Simulation summary

We ran r2SCAN on AlBPSb (space group P3m1) (at 3 GPa) and found that its atomic volume is 18.9 Å³ per atom.